Calculated properties

| compound | symmetry | method | bulk modulus [GPa] |
|---|---|---|---|
| CoPt₂Ni | Cm | PET-OMat-S (machine-learned potential) | 186 |